{"formula": "monoclinic ordered AlP0.75Sb0.25", "sg": "Cm", "xc": "HSE06@PBE", "theoretical bandgap [eV]": 0.7}
{"formula": "TiGeSb", "case": "(100) film, about 7 Å thick, with Sn for the outermost Sb", "xc": "PBEsol", "average DOS within approximately ±0.2 eV of the Fermi level [states/eV per atom]": 0.890}
{"formula": "β-Sn3N4", "sg": "P63/m", "xc": "PBE", "remark": "doubtful: the gap is so narrow that the bands may be inverted", "directional harmonic mean hole mass ⟨1/mh*⟩⁻¹ [mₑ]": 3.079}
{"formula": "InGaAsSb", "sg": "R3m", "case": "(11-20) surface, 4.3 Å film", "xc": "LDA", "electron affinity (EA) [eV]": 3.9}
{"formula": "double perovskite FeCrLa2O6", "sg": "R-3", "case": "neutral O vacancy, 30-atom supercell", "xc": "PBEsol", "greatest distance moved by any host atom [angstrom]": 0.342}
{"formula": "rhombohedral ordered Ge0.3Si0.7", "sg": "R3m", "xc": "PBE", "cell length a [angstrom]": 3.920, "lattice parameter c [angstrom]": 47.99}
{"formula": "monoclinic ordered Mg0.5Zn0.5O", "sg": "C2/m", "case": "neutral Mg vacancy, 48-atom supercell", "xc": "PBEsol", "average displacement of first-nearest-neighbor atoms away from the defect site [angstrom]": 0.155, "greatest distance moved by any host atom [angstrom]": 0.192}
{"formula": "SiGe5N8", "sg": "Cc", "case": "C substituting for N (site 6 of 8), 1 in 16", "xc": "PBE+D3(BJ)", "total spin moment ms of the cell [Bohr magnetons]": 1, "maximum spin magnetic moment on a single atom [Bohr magnetons]": 0.785}